rev-vdW-DF2 run on atomic Ru adsorbed on Ru(0001) precovered with 7.9 SiF per nm², periodic surface cell of 1.02 square nanometres (remark: this method missed its lab check on clean surfaces; the layer has a lower arrangement that the search missed; the search may have missed a lower arrangement of the layer) finished: formation energy (against Ru(s)) = 0.83 eV, change in adsorption energy from the clean surface (positive if weaker) = -0.51 eV
HISS run on H interstitial near the interfaces of a Hf0.5Zr0.5O2/SiO2/Si(001) gate stack, 1.6 Å into the amorphous SiO2 from interface 1, the upper (001) face of Si against SiO2, bonded to 1 Si at charge +1, bonded to 1 Si at charge -1, Fermi level at the VBM of Si, against H2 molecules (remark: one site in one model; not converged with the cell's size; its depth differs with its charge; not checked against measurements) finished: formation energy (charge -1) = 2.10 eV
DD-PBE0 run on Cl on O's site in amorphous InGaZnO4, at an O site originally bonded to Zn at 1.97 Å, Ga at 2.01 Å, In at 2.11 Å, In at 2.54 Å, Fermi level at the conduction band minimum, against ½Cl2 and ½O2 (remark: a learned potential made the glass; not checked against measurements; one site in one model) finished: formation energy (charge +1) = 1.96 eV
HISS run on interstitial H near the interface of HfO2/SiO2 on Si(110), 1.7 Å into the amorphous HfO2 from interface 3, the second interface of SiO2 with HfO2, bonded to 1 O at charge +1, bonded to 2 Hf at charge -1, Fermi level at the VBM of Si, against H2 molecules (remark: one site in one model; not checked against measurements) finished: formation energy (charge +1) = -1.43 eV, formation energy (charge 0) = 2.40 eV, formation energy (charge -1) = 1.96 eV